[HSE06] Zr₃Ti₅N₈ [F222, #22], C_N defect (site 2 of 5), 1 out of 16: density of states within about 0.4 eV of the Fermi level = 0.325 states/eV per atom
[PBEsol] NbCrNi₁₄ [P4/mmm, #123], Mn_Ni defect (site 1 of 5), 1 out of 28: density of states within about 0.4 eV of the Fermi level = 1.390 states/eV per atom, spin polarisation near the Fermi level = -3.47 %, net spin moment of the cell = 10.41 μB, largest spin moment on one atom = 3.200 μB
[r2SCAN] Nb₂CSi [P6₃/mmc, #194], Hf_Nb defect, 1 out of 16: density of states within about 0.4 eV of the Fermi level = 0.359 states/eV per atom
[mBEEF] Yb₂GdIn₃ [P3̄m1, #164] (remark: 4f moments left out): density of states within about 0.4 eV of the Fermi level = 0.506 states/eV per atom, spin polarisation near the Fermi level = -0.94 %, largest spin moment on one atom = 6.987 μB